Computed values

Hg4Hf5N4 (P-6m2, hexagonal)
functional: r2SCAN meta-GGA
net moment: 0.00 μB per atom

triclinic CuWO4 (P-1, triclinic)
functional: HSE06 hybrid DFT
net moment: 0.00 μB per atom

SiNH (Pca2_1, orthorhombic)
functional: r2SCAN+rVV10
net moment: 0.00 μB per atom

CsKGa2O(BO3)2 (C222_1, orthorhombic)
functional: r2SCAN meta-GGA
net moment: 0.00 μB per atom

Ca2Rh3Ir3B4 (P2/m)
functional: r2SCAN meta-GGA
net moment: 0.00 μB per atom

Ti2GeO6 (I4/m, tetragonal)
functional: r2SCAN meta-GGA
net moment: 0.00 μB per atom

Lu16Zr15O51(PO4)N (Pm)
functional: r2SCAN meta-GGA
net moment: 0.00 μB per atom

KLi3In4Te8 (P-4, tetragonal)
functional: r2SCAN+rVV10
net moment: 0.00 μB per atom

FeMoO4Cl (P4/nmm, tetragonal)
functional: r2SCAN+U+rVV10
net moment: 0.00 μB per atom

NaBa2Sr2SiS4 (P2)
functional: r2SCAN meta-GGA
net moment: 0.00 μB per atom

PdPtIn2 (P4/mmm, tetragonal)
functional: r2SCAN meta-GGA
net moment: 0.00 μB per atom

IrSi2 (P4/mbm, tetragonal)
functional: r2SCAN meta-GGA
net moment: 0.00 μB per atom

K6Ta3Ni3Zn4As10 (P-4m2, tetragonal)
functional: r2SCAN+rVV10
net moment: 0.00 μB per atom

AcPd2 (Cmcm, orthorhombic)
functional: r2SCAN meta-GGA
net moment: 0.00 μB per atom

TlF (P4/nmm, tetragonal)
functional: r2SCAN+rVV10
net moment: 0.00 μB per atom

BaCoS2 (P2_1/m, monoclinic)
functional: r2SCAN meta-GGA
net moment: 0.00 μB per atom